DFT results

At the r²SCAN level, YInS2 [R-3m] shows an electron effective mass m* of 0.97 mₑ. At the r²SCAN level, Cs2TlSbBr6 [No. 225] shows an electron effective mass m* of 0.31 mₑ. At the r²SCAN level, radium tin oxide (Ra2SnO4) [No. 139] shows an electron effective mass m* of 0.32 mₑ. In the lab, ZnSe (F-43m) shows an electron mass of 0.142 m_e. At the r²SCAN level, sphalerite zinc(II) selenide shows an electron effective mass m* of 0.13 mₑ. According to r²SCAN, Hf2N2S [No. 164] has an electron effective mass m* of 0.45 mₑ. At the r²SCAN+rVV10 level, Ca2InS2Br3 [No. 12] shows an electron effective mass m* of 0.46 mₑ. At the r²SCAN level, AgCrSe2 (silver chromium diselenide) [No. 160] shows an electron effective mass m* of 0.53 mₑ. At the r²SCAN level, ZrI2 (zirconium diiodide) [No. 160] shows an electron effective mass m* of 0.57 mₑ. At the r²SCAN level, BaBiBS4 [C2/m] shows an electron effective mass m* of 0.61 mₑ. According to r²SCAN, barium mercury molybdenum oxide (Ba2HgMoO6) [No. 225] has an electron effective mass m* of 2.61 mₑ. At the HSE06 with spin-orbit coupling where it matters level, thallium barium niobium oxide (TlBa2NbO6) [No. 225] (carriers: electrons) shows an electron effective mass m* of 0.34 mₑ. According to r²SCAN, Sr2CdZn3P4 [Pm] has an electron effective mass m* of 0.29 mₑ.